| formula | space group | system | theory | remark | result |
|---|---|---|---|---|---|
| ferroelectric t-PbZr₀.₅Ti₀.₅O₃(001) (P4mm) between (001)-oriented vanadium plates with no voltage across them | - | 16 cation planes thick, ending in (Zr,Ti)O2 below and PbO above, ordered alloy, bcc V strained to fit the film, single domain, polarized toward the top interface | r2SCAN+rVV10 | not checked against measurements; the electrode is strained by up to 5.3%; a band edge is near the Fermi level in r2SCAN+rVV10, so carriers may spill into the film | normal component of the electric field within the film (negative if directed against the polarisation) 1.5 MV/cm |
| alpha-Al2O3 | R-3c | Cl on O's site next to Mg on Al's site, charge +1, spin 1/2, about C1 symmetry, nucleus: O with 3 Al at 1.85 to 1.96 Å and 1 Mg at 2.22 Å, 2.65 Å from the atom with the most spin | DFT-HSE06 | this charge is never the stable one | ¹⁷O A-tensor eigenvalue of smallest magnitude 0.80 MHz; ¹⁷O principal hyperfine coupling constant (middle by magnitude) 0.85 MHz; ¹⁷O A-tensor eigenvalue of largest magnitude -14.8 MHz; A_iso^core(¹⁷O) 4.06 MHz |
| an extra In atom in amorphous Pd80Si20 | - | relaxed from the largest voids, mean over sites | DFT-r2SCAN | this method missed its lab check; a learned potential made the glass; single hops understate the barrier to diffusion | migration barrier of the lowest-energy single hop, relative to its starting site 0.93 eV |
| β-Si₃N₄ | - | Ti on the Si site neighboring C on the Si site, charge 0, atom: N with 1 C at 1.47 Å, 1 Si at 1.75 Å and 1 Ti at 1.92 Å, 1.5 Å from the defect | r2SCAN ΔSCF | such values missed their lab check | ΔE_B(N 1s) relative to the same site in the perfect lattice -0.07 eV; N 1s core-level shift with respect to the site-averaged pristine bulk value -0.37 eV; initial-state N 1s binding-energy shift with respect to the corresponding site in the pristine crystal 0.42 eV; final-state relaxation contribution to the N 1s BE shift from the perfect-lattice value at the same site -0.49 eV |
| H-covered (2×2)-In₀.₅Ga₀.₅P(001) | - | band of the antisymmetric P-H stretch of PH2 bonded to P (one mode per cell) at the reacting site after the step PH3(g) + H* → PH2* + H2(g) (at a surface P atom; with one H on each dimer), 1.3 nm² surface cell | r2SCAN+rVV10 | not checked against measurements; the product may have lower forms | per-cell infrared absorption intensity for light polarized normal to the surface 1.1 km/mol |
| silicon–oxygen bond rupture by OH⁻ together with N(CH₃)₄⁺ in water for the Si(OSiH₃)(CH₃)₂–OSiH₃ cluster representing a low-k organosilicate | - | associative route in 1 M pre-associated etchant with 3 extra explicit solvent waters | ωB97M-V/SMD//B3LYP-D4 | this method missed its lab check | reactant-complex free energy at 25 °C, referenced to the free reactants 27.1 kJ/mol; ΔG of TS1 for Si-O bond formation at 25 °C with respect to the separate reactants 57.3 kJ/mol; Gibbs free energy of the intermediate (adduct) relative to the separated reactants at 25 °C 32.8 kJ/mol; ΔG‡(TS2) with respect to the separated reactants for Si–O bond scission at 25 °C 44.8 kJ/mol; free energy of the product complex with respect to the isolated reactants at 25 °C -6.6 kJ/mol |
| bare Mo(110) | - | surface Mo atom (bonded to H and 10 Mo, and to Si of the adsorbate; level with the adsorbate-free surface's top heavy atom; one of 3 alike) beside reacted SiH3(NMe2) (split into C2H6NSi (on Mo) and 3 × H (on Mo)), coverage 0.89 per nm² | RPBE ΔSCF on r2SCAN+rVV10 geometries | its lab check passed, but had no case like this; other products may be lower | BE(Mo 3d5/2) relative to the Fermi edge with single-line experimental calibration 227.65 eV; Mo 3d5/2 relative binding energy (substrate line set to zero) -0.25 eV |
| HCOOH* → COOH* + H* step on the (0001) facet of Ru precovered with 2.9 TMM per nm² | - | 1.02 nm² cell, tmm: trimethylenemethane | harmonic transition-state theory on optB88-vdW//rev-vdW-DF2 | the same calculation in rev-vdW-DF2 missed its lab check on clean surfaces' barriers; the barrier may be far too high, as the top wasn't joined to the reactant; any barrier to entering the layer is left out; no saddle, as the path falls straight to the products | log10 of the reactive sticking coefficient at 300 °C, neglecting site blocking by the layer -5.4 |
| otherwise hydrogen-saturated 2×1 silicon (001) surface | - | band of the rock of GeH3 bonded to Si (mixed with the motion of the slab's own bonds; 4 modes per cell) at the reacting site after the step Ge2H6(g) → GeH3* + GeH3* (at the two atoms of one dimer (bare Si and bare Si)), 2.4 nm² surface cell | r2SCAN+rVV10 | not checked against measurements; the product may have lower forms | per-cell infrared absorption intensity for light polarized normal to the surface 0.9 km/mol |
| rutile TiO₂ with 2 Ti replaced by Ga and 1 oxygen vacancy in a supercell of 8 formula units | - | most energetically favorable configuration examined, (101) film epitaxially constrained to the IrO₂ lattice, symmetry P1, ideal rutile parent-cell axes | DFT-PBEsol | not checked against measurements; for one orientation of the dopants; the film keeps a shear from its dopants' order | lattice constant a 4.629 Å; b lattice parameter 4.475 Å; c-axis length 2.982 Å |
| Li-for-W substitution in amorphous WSi₂ | - | sample mean, one value per site | RPBE on r2SCAN geometries | not checked against measurements; a learned potential made the glass | substitution energy with bulk Li and bulk W as reference states 0.65 eV |
| a-InGaZnO₄ (6.9 OH/nm²) | - | adsorbed product of the step O-H* + O-SiCl3* → (O)2SiCl2* + HCl (earlier: SiCl4 binds at O-H and loses Cl as HCl), adsorbed at an areal density of 0.86/nm² | r2SCAN on r2SCAN+rVV10 geometries | one small patch, and a learned potential made the glass; the surface is metastable, as it has a lower form; the product may have lower forms | adsorbate-induced vacuum level shift relative to the adsorbate-free surface 0.37 eV |